ilmenite-type MnNiO3 (R-3), start: r²SCAN | spin-polarised G0W0 from r2SCAN (with r2SCAN+U's spin-orbit coupling added) | band gap by G0W0 from r2SCAN with spin-orbit coupling 2.41 eV | splitting of the conduction edge between the spins by G0W0 from r2SCAN with spin-orbit coupling 0.12 eV | margin from the conduction edge up to the lowest empty d level by G0W0 from r2SCAN with spin-orbit coupling 0.00 eV